[AM05] Ca₂La₂Pd₂CuAg (Cm, monoclinic) (remark: doubtful: it includes the strain energy of another functional's geometry): energy of mixing from CaLaPdCu and CaLaPdAg in the Amm2 structure = 2.795 meV/atom